NpAsTe(100) (P4/nmm), 6.1 Å thick film
functional: GGA-PBEsol
remark: doubtful: the result may have an error that comes from the set-up or the analysis
maximum local spin moment: 3.499 μB